Calculated properties

According to DFT (PBEsol), a (101)-oriented surface of L10 AuCu (6.6 Å thick layer) has a density of states within about 0.2 eV of the Fermi energy of 0.318 states/eV per atom.